DFT results

Crystal & Case & Theory & Remark & Fermi-referenced Mo 3d5/2 XPS binding energy calibrated to a single measured peak [eV] & Mo 3d5/2 binding energy shift relative to the substrate peak [eV] \\
\hline
Mo(110) (clean surface) & surface Mo atom (bonded to 10 Mo, and to Ga of the adsorbate; 0.1 Å above the adsorbate-free surface's top heavy atom; one of 3 alike) beside reacted GaCl3 (split into Ga (on Mo) and 3 × Cl (on Mo)), θ = 0.89 nm⁻² & PBEsol ΔSCF on r2SCAN+rVV10 geometries & its lab check passed, but had no case like this; other products may be lower & 227.70 & -0.20 \\